Within r²SCAN, Zn diffusing by the vacancy mechanism in hexagonal titanium diboride (TiB₂) (P6/mmm, hexagonal) (substitutional on the Ti site, paired with V_Ti) is found to have a Bader charge of Zn (at the transition state) of 0.65 e, a magnetic moment of Zn (at the transition state) of 0 μB, a relaxation volume (at the transition state) of 5.5 Å³, a shortest Zn-B distance (at the transition state) of 2.19 Å and a shortest Zn-Ti distance (at the transition state) of 2.56 Å.